Within HSE06, tetragonal YPdBC [P4/nmm] is found to have a density of states within about 0.4 eV of the Fermi level of 0.163 states/eV per atom.

orthorhombic SnSi₅ [Cmc2₁] was studied in LDA, where its density of states within about 0.4 eV of the Fermi level equals 0.068 states/eV per atom.

A neutral Au antisite on the Pt site in tetragonal PtAu [P4/nmm] (36-atom simulation cell) was studied in HISS, where its density of states within about 0.4 eV of the Fermi level equals 0.429 states/eV per atom.

Within r2SCAN, tetragonal Li₂Ti₂Pt₂AlGa [P4mm] is found to have a density of states within about 0.4 eV of the Fermi level of 0.440 states/eV per atom and an energy of mixing from LiTiPtGa and LiTiPtAl in the P4/nmm structure of 2.177 meV/atom.

CrB-type TaB was studied in mBEEF, where its density of states within about 0.4 eV of the Fermi level equals 0.198 states/eV per atom.

Si substituting for Sn in NiAs-type SnCu [P63/mmc] (1 in 16) was studied in LDA, where its density of states within about 0.4 eV of the Fermi level equals 0.345 states/eV per atom.

Within r²SCAN+SOC, substitutional Cu on the Ru site in hexagonal Sc₃Ru₃BP₂ [P-62m] (Cu doping level: 16.7%) is found to have a density of states within about 0.4 eV of the Fermi level of 0.327 states/eV per atom.

Within r2SCAN, Cd4SSe3 [C2/m] (remark: doubtful: the average over energy may be far from the value at the Fermi level itself, and can even change the other way) is found to have a density of states within about 0.4 eV of the Fermi level of 0.218 states/eV per atom.

Within r2SCAN, monoclinic Ni₃AgCo₂Sn₂ [Pm] is found to have a density of states within about 0.4 eV of the Fermi level of 0.706 states/eV per atom, a spin polarisation near the Fermi level of -33.42 % and a largest spin moment on one atom of 1.744 μB.

Within PBEsol, La5Rh2Ge [Fmmm] is found to have a density of states within about 0.4 eV of the Fermi level of 0.907 states/eV per atom.

A neutral Co-site vacancy in cubic MgVRuCo [F-43m] (32-atom simulation cell) was studied in v2-sregTM (remark: doubtful: the average over energy may be far from the value at the Fermi level itself, and can even change the other way), where its density of states within about 0.4 eV of the Fermi level equals 0.501 states/eV per atom.

Substitutional Pd on the Ta site (site 1 of 2) in 4Hb-TaS₂ (1 of 12 replaced) was studied in HSE06+D3(BJ), where its density of states within about 0.4 eV of the Fermi level equals 0.383 states/eV per atom.

Substitutional Al on the Ga site in hexagonal Hf₂Mn₃Ga [P6₃/mmc] (1 of 6 replaced) was studied in r2SCAN, where its density of states within about 0.4 eV of the Fermi level equals 0.843 states/eV per atom.

Within AM05, rhombohedral MgLaAu₄Zn₂ [R-3m] is found to have a density of states within about 0.4 eV of the Fermi level of 0.421 states/eV per atom.

Within SG4, neutral interstitial B in tetragonal MoSi [P4/nmm] (32-atom simulation cell) is found to have a density of states within about 0.4 eV of the Fermi level of 0.371 states/eV per atom.

Within HSE06, substitutional Al on the Ni site in tetragonal MgY₂Ni [P4/mmm] (Al doping level: 25%) is found to have a density of states within about 0.4 eV of the Fermi level of 0.574 states/eV per atom.

Within HISS, substitutional Li on the Cu site (site 1 of 3) in rhombohedral CoCu₅Sn₆ [R-3] (1 of 20 replaced) is found to have a density of states within about 0.4 eV of the Fermi level of 0.316 states/eV per atom.

Within WC, Pb substituting for Al (site 1 of 4) in Sr3CaAl8 [P3m1] (1 in 24) is found to have a density of states within about 0.4 eV of the Fermi level of 0.503 states/eV per atom.

monoclinic Ti₈C₃N₄ [C2/m] was studied in OFR2, where its density of states within about 0.4 eV of the Fermi level equals 0.342 states/eV per atom.

Within r2SCAN, substitutional Cd on the Al site (12-fold site) in tetragonal CoAg₂Al₂ [I4mm] (1 of 10 replaced) is found to have a density of states within about 0.4 eV of the Fermi level of 0.377 states/eV per atom, a spin polarisation near the Fermi level of -20.92 % and a largest spin moment on one atom of 1.232 μB.

Within r2SCAN, a neutral Ca-site vacancy in tetragonal Ca₂NiAgC [P4/mmm] (30-atom simulation cell) is found to have a density of states within about 0.4 eV of the Fermi level of 0.348 states/eV per atom.

Substitutional Ni on the Ge site in tetragonal FeGe₂ [I4/mcm] (1 of 16 replaced) was studied in LDA, where its density of states within about 0.4 eV of the Fermi level equals 0.644 states/eV per atom, its spin polarisation near the Fermi level equals -24.05 %, its net spin moment of the cell equals 9.36 μB and its largest spin moment on one atom equals 1.270 μB.

Substitutional In on the Cu site (site 2 of 2) in orthorhombic Cu₃AsS₄ [Pmn2₁] (1 of 12 replaced) was studied in HSE06, where its density of states within about 0.4 eV of the Fermi level equals 0.250 states/eV per atom.

Sc substituting for La in La2CuO4 [Cmce] (1 in 8) was studied in r²SCAN+SOC, where its density of states within about 0.4 eV of the Fermi level equals 0.152 states/eV per atom.